Relaxed structures from a DFT study of the aqueous cleavage of the In-O bond of InCl2(H2O)-OIn(OH)2(H2O) (a cluster model of In2O3) by H3PO4; 3 further explicit waters

They can include metastable forms and fragments. Learned potentials proposed many of the starting structures.

The reactants' complex (2 Cl, 15 H, 2 In, 12 O and 1 P atoms, singlet), relaxed in B3LYP-D4 in a continuum of water:
32
pbc="F F F"
O 0.367 2.943 -0.456
In -0.596 1.434 0.574
O 0.705 1.763 2.426
O -1.881 0.904 -1.195
O 0.618 -0.287 0.058
In 1.354 -0.42 -1.937
O 2.332 1.556 -1.419
Cl 3.412 -1.573 -2.342
Cl 0.202 0.627 -3.81
O -3.234 -1.263 1.308
P -2.38 -2.261 0.413
O -2.973 -3.624 0.534
O -0.908 -2.275 1.051
O -2.248 -1.68 -0.995
O 0.05 -2.234 -2.082
O -2.276 1.103 1.709
O 2.646 -0.057 1.907
H 0.661 3.641 0.151
H 1.482 1.147 2.393
H -1.436 1.05 -2.051
H -2.074 -0.088 -1.156
H 1.616 2.194 -1.063
H 2.756 1.998 -2.172
H 0.24 1.567 3.257
H 1.393 -0.307 0.671
H -0.31 -1.57 0.674
H -0.877 -2.054 -1.707
H -0.072 -2.578 -2.982
H -2.07 1.193 2.652
H -2.843 -0.329 1.452
H 3.515 0.253 1.603
H 2.831 -0.775 2.533

The products' complex (2 Cl, 15 H, 2 In, 12 O and 1 P atoms, singlet), relaxed in B3LYP-D4 in a continuum of water:
32
pbc="F F F"
O 0.49 -2.071 0.857
In 1.951 -0.613 0.574
O 3.956 -0.915 0.82
O 1.552 0.13 2.717
O 1.382 1.398 0.056
In -2.586 -0.254 -0.091
O -1.618 -0.957 1.776
Cl -3.212 1.784 1.175
Cl -4.731 -1.302 -0.408
O -1.221 1.379 -4.104
P -0.713 0.856 -2.665
O -0.192 -0.574 -2.818
O 0.337 1.856 -2.243
O -1.964 0.882 -1.751
O -1.411 -1.947 -0.956
O 2.055 -1.078 -1.606
O -0.149 2.192 2.144
H 0.849 -2.869 1.275
H 4.214 -0.658 1.719
H 1.223 -0.581 3.29
H 0.851 0.828 2.712
H -1.42 -0.255 2.417
H -0.735 -1.426 1.563
H -1.897 0.809 -4.508
H 0.787 1.819 0.728
H 0.974 1.565 -0.867
H -0.96 -1.554 -1.763
H -0.652 -2.169 -0.341
H 1.2 -0.871 -2.11
H 2.765 -0.6 -2.064
H -1.102 2.133 1.926
H -0.023 3.064 2.548

An intermediate (2 Cl, 15 H, 2 In, 12 O and 1 P atoms, singlet), relaxed in B3LYP-D4 in a continuum of water:
32
pbc="F F F"
O 0.792 -1.494 -3.819
In 0.719 -0.846 -1.886
O -1.403 -1.626 -1.767
O 1.429 -1.909 -0.225
O 0.046 0.895 -0.94
In 0.761 1.646 0.969
O -0.977 3.121 0.756
Cl 1.329 2.694 3.133
Cl 2.431 2.994 -0.355
O -2.358 -0.966 0.601
P -1.359 -1.003 1.73
O -0.355 -2.206 1.575
O -2.191 -1.391 3.037
O -0.618 0.292 1.999
O 2.33 0.036 1.242
O 2.671 0.369 -2.151
O -2.679 1.477 -0.468
H 1.635 -1.224 -4.214
H -1.476 -2.584 -1.903
H 1.966 -2.686 -0.444
H 0.359 -2.121 0.837
H -1.748 2.633 0.356
H -1.285 3.464 1.611
H -1.807 -1.433 -0.868
H -0.921 1.021 -1.01
H -1.679 -1.371 3.864
H 2.378 -0.255 2.167
H 2.084 -0.786 0.707
H 2.669 1.193 -1.611
H 3.476 -0.112 -1.895
H -2.728 0.582 -0.044
H -3.489 1.596 -0.986

An intermediate (2 Cl, 15 H, 2 In, 12 O and 1 P atoms, singlet), relaxed in B3LYP-D4 in a continuum of water:
32
pbc="F F F"
O 1.446 -2.281 -1.285
In 1.43 -0.216 -0.96
O -0.612 -0.205 -1.892
O 3.588 0.015 -0.314
O 0.827 -0.4 1.082
In -1.052 -1.385 1.64
O -0.817 -2.756 -0.135
Cl -3.327 -2.255 2.099
Cl 0.181 -3.017 3.067
O -3.621 2.024 -0.098
P -2.179 1.692 0.572
O -1.22 2.556 -0.22
O -2.258 1.993 2.057
O -1.94 0.175 0.321
O -1.191 0.081 3.377
O 1.17 1.975 -0.883
O 2.304 0.2 -3.01
H 2.182 -2.698 -0.812
H -0.752 0.55 -2.485
H 3.693 0.247 0.625
H 4.101 0.675 -0.81
H -4.358 1.563 0.335
H -1.484 -2.592 -0.821
H -1.236 -0.064 -1.111
H 0.853 0.467 1.517
H 0.091 -2.644 -0.599
H -1.599 0.916 2.957
H -0.315 0.34 3.705
H 1.773 2.403 -0.253
H 0.213 2.211 -0.584
H 1.912 0.973 -3.452
H 2.196 -0.542 -3.63

The products' complex (2 Cl, 15 H, 2 In, 12 O and 1 P atoms, singlet), relaxed in B3LYP-D4 in a continuum of water:
32
pbc="F F F"
O -1.565 -0.813 2.168
In -0.071 -1.884 0.877
O 1.403 -2.366 -0.772
O 0.474 -3.354 2.21
O -1.016 -0.733 -0.729
In -0.492 2.719 0.306
O -1.968 1.269 0.669
Cl 0.507 2.451 2.587
Cl -1.064 5.06 0.363
O 2.848 1.776 -2.589
P 1.773 1.127 -1.578
O 0.569 0.63 -2.369
O 2.542 0.03 -0.863
O 1.358 2.263 -0.611
O -1.191 2.58 -1.917
O -1.579 -3.424 0.134
O 1.468 -0.392 1.518
H -1.222 -0.617 3.055
H 1.93 -1.528 -0.945
H 1.234 -3.048 2.728
H 2.046 -3.045 -0.511
H -2.858 1.599 0.474
H -1.791 0.075 1.737
H 2.494 2.514 -3.113
H -0.388 -0.313 -1.389
H -1.504 0.045 -0.321
H -0.645 1.82 -2.267
H -2.119 2.306 -1.994
H -1.916 -4.021 0.824
H -2.364 -3.042 -0.295
H 1.982 -0.124 0.701
H 1.124 0.44 1.911
